[DFT-PBEsol] HgVLu [Fmm2], under biaxial strain of -2% in the (010) plane: longest Lu–X distance (X = first-shell neighbor) = 3.499 Å, strain perpendicular to the (010) plane = 0.971 %
[DFT-PBEsol] Mn2Cu2GeSb [Pmm2]: ΔHf = 0.1 eV atom⁻¹
[Stillinger-Weber (force field)] Cd5S4Se [Imm2], uniaxial strain ∥ [001]: -2.4%: V/N = 25 A^3/atom
[Stillinger-Weber (force field)] ZnCdSSe [P3m1]: K0 = 68 GPa